Computed values

According to DFT (r2SCAN), W<sub>3</sub>Zr<sub>2</sub>Si in P4<sub>3</sub>32 has a MCIA on diamond(001) (strain ≤ 2%) of 57 Å².